Calculated properties

crystal, space group, case, measured, method, remark, result
barite (BaO4S), -, -, -, r2SCAN, -, elongation of the equilibrium crystal habit 1.1; flatness of the crystal's equilibrium form 1.09; fraction of the Wulff shape covered by the predominant {hkl} family 52 %; mean specific surface energy of the Wulff polyhedron 0.43 J m-2; energy of formation of a 5 nm nanocrystal -2.399 eV atom⁻¹; Wadell sphericity of the Wulff polyhedron 0.864
Hf4N5 (001), No. 87, -, -, the study of adsorption in HSE06 (starting from r2SCAN's structures), -, adsorption energy E_ads of H at the HSE06 level -0.043 eV
DySbTe3, No. 160, -, -, rev-vdW-DF2, -, volume per atom 33 Å^3/atom
SiWZr (001), No. 62, -, -, PBEsol, -, E_vac − EF 4.2 eV
(NH3OH)2C4O4N10·H2O, No. 4, -, -, HSE06, -, computed lowest direct bandgap 4.14 eV
Mg3Au6Cd, P21/m, (10-2) surface, -, r2SCAN, -, E_vac − EF 4.5 eV
Ga2Gd3Pd6 (310), No. 229, -, -, r2SCAN, -, specific surface energy 1.4 J m-2
AgCu3Ga4Te8, No. 1, -, -, "HSE06 with spin-orbit coupling where it matters, averaged at 300 K, over all directions", -, average hole effective mass (HSE06) 0.40 m_e
In5Mg7, No. 123, -, -, r2SCAN, -, modulus of rigidity 20 GPa; E-modulus 52 GPa
LN-type O3TiZn, -, -, "O3TiZn (R-3): formation enthalpy = -309.1 kcal/mol, or -2.681 eV/atom (298 K)", HSEsol, -, formation energy per atom -2.6 eV atom⁻¹
Au2SbSc5, No. 140, -, -, r2SCAN, -, total magnetic moment per atom 0.0 μ_B/atom
AuMg2Pd3, No. 11, -, -, r2SCAN, -, formation energy per atom -0.6 eV atom⁻¹
BaCuIn3, No. 107, -, -, r2SCAN+rVV10, -, mass density 6.99 g/cm^3; E_coh 3.28 eV atom⁻¹; DOS at the Fermi level 0.392 per eV per atom
Zr7TiTa8C16, P-1, -, -, r2SCAN, -, formation energy per atom -0.9 eV atom⁻¹
Pt3Ge2, Cmcm, (110) surface, -, the study of adsorption in HSE06+D4 (starting from r2SCAN's structures), -, E_ads(H) from HSE06+D4 -0.42 eV; adsorption energy E_ads of CO calculated using HSE06 with the D4 dispersion correction -1.14 eV; hydrogen adsorption energy minus CO adsorption energy from HSE06 with the D4 dispersion correction 0.72 eV
Sr3Co2O6, R-3c, -, -, HSE06, -, computed Eg 2.7 eV
Ruddlesden–Popper O10Sr4Ti3, -, Cl at an interstitial site, -, r2SCAN, "with one O atom pushed out of its site, with the framework broken", binding energy (BE) of one additional Cl atom -2.16 eV
Cr7Ho8O32S, No. 23, -, -, r2SCAN+U, -, volume per atom 13 Å^3/atom
Ag2S4SnZn, No. 82, -, -, r2SCAN+rVV10, -, modulus of rigidity 15 GPa; E-modulus 42 GPa
α-cristobalite GaO4P, -, -, -, r2SCAN, -, total magnetic moment per atom 0.0 μ_B/atom
IrGe, Pnma, interstitial B, -, r2SCAN, -, ΔM_tot of the cell on adding one B atom 0.00 Bohr magnetons
Er2Se4Sr, No. 62, -, "density = 6.44 g/cm³ (CaFe2O4 type, X-ray density)", r2SCAN+rVV10, -, mass density 6.53 g/cm^3; E_hull (compound itself excluded from the hull) -35 meV/atom
MgO6Ru2, No. 136, Al at an interstitial site, -, r2SCAN, -, volume change on inserting one Al atom 4.4 Å3; ΔM_tot of the cell on adding one Al atom 0.00 Bohr magnetons
Nb6O29Sr14, No. 1, -, -, HSE06, -, computed lowest direct bandgap 5.23 eV; mass density 5.14 g/cm^3; E_hull (compound itself excluded from the hull) 17 meV/atom